r2SCAN predicts that interstitial O2 in an amorphous In–Ga–Zn oxide with atomic ratio In:Ga:Zn = 2:1:1 (at a site beside a void where it rests at charge 0 as a triplet O2 molecule, with O bonded to In at 2.56 Å, and O bonded to no metal) (remark: a learned potential made the glass; not checked against measurements, and a related check on crystals missed; one site in one model) has a trap depth E_c − E_t (0/-2) of 0.44 eV, a trap depth E_c − E_t (0/-1) of 0.52 eV and a trap depth E_c − E_t (-1/-2) of 0.35 eV.